DFT results

Q: What does r2SCAN+rVV10//rev-vdW-DF2 give for chd adsorbed on Ru(0001) precovered with 2.9 tmm per nm² (1.02 nm² cell, chd: 1,3-cyclohexadiene, tmm: trimethylenemethane) (remark: the same calculation in rev-vdW-DF2 missed its lab check on clean surfaces; it binds differently on the clean surface)?
A: The change in adsorption energy from the clean surface (positive if weaker) is 2.43 eV.